MgZrZnGa (space group Pmmm), (001) surface, ending in MgZn over ZrGa | r2SCAN meta-GGA | electron work function 3.5 eV
Au1 Cu1 Sn1 (space group I4/mmm, no. 139), (101) surface, terminated by Sn over Au | r2SCAN meta-GGA | electron work function 4.4 eV
tetragonal NiZn, (100) surface, terminated by Ni over Zn | r2SCAN meta-GGA | electron work function 4.3 eV
YbNi4Cd (space group F-43m), (110) surface, ending in 2 Ni over YbNi2Cd | r2SCAN meta-GGA | electron work function 4.0 eV